Calculations on B substituting for Ge (B_Ge) in monoclinic Be₂Ge₂PAs₃ (space group #5) (on 1 of 8 sublattice sites) with vdW-DF2 (remark: doubtful: it includes the strain energy of another functional's geometry) yield a ΔE_sub of 0.97 eV.

With r2SCAN, we obtain for Li substituting for Au in LaAuCuGa2 (space group Cmme) (1 in 6) a ΔE_sub of 0.36 eV.

Calculations on Cu substituting for Cd (site 1 of 2) in MgCd3Te4 (space group Amm2) (1 in 12) with r2SCAN yield a ΔE_sub of 1.61 eV.

Calculations on Na substituting for Y (Na_Y) in beta-Y₂Si₂O₇ (on 1 of 6 sublattice sites) with HSE06 (remark: doubtful: it includes the strain energy of another functional's geometry) yield a ΔE_sub of 11.03 eV.

Calculations on Sr substituting for K (Sr_K) in monoclinic Rb₃KAg₂Sb₂ (space group #6) (on 1 of 4 sublattice sites) with PBEsol (remark: doubtful) yield a ΔE_sub of 0.07 eV.

Calculations on Pd substituting for In (Pd_In) in rock-salt InAs (space group #225) (on 1 of 16 sublattice sites) with PBEsol (remark: doubtful) yield a ΔE_sub of -0.42 eV.

With PBEsol, we obtain for Te substituting for S (Te_S) (site 2 of 2) in a sheet of HfS₂Br₂ (on 1 of 12 sublattice sites) a ΔE_sub of 0.96 eV.

Calculations on As substituting for Sn (As_Sn) in orthorhombic Sn₂Ge₃Si₃ (space group #38) (on 1 of 8 sublattice sites) with r2SCAN+rVV10+SOC yield a ΔE_sub of 0.33 eV.

Calculations on vanadium substituting for Si in Cr3Si-type Mo₃Si (on 1 of 8 sublattice sites) with LDA (remark: doubtful: it includes the strain energy of another functional's geometry) yield a ΔE_sub of 1.78 eV.

With PBEsol, we obtain for Te substituting for As (Te_As) (site 2 of 2) in tetragonal In₄As₃Sb (space group #115) (on 1 of 12 sublattice sites) (remark: doubtful) a ΔE_sub of -0.07 eV.

With LDA, we obtain for Nb substituting for Zn (Nb_Zn) in rhombohedral InGaZnO₄ (space group #160) (on 1 of 4 sublattice sites) (remark: doubtful: it includes the strain energy of another functional's geometry) a ΔE_sub of 1.00 eV.

Calculations on Ni substituting for Pt (Ni_Pt) in rhombohedral MgPt₂Zn₂Ga₂ (space group #166) (on 1 of 8 sublattice sites) with PBEsol yield a ΔE_sub of 0.96 eV.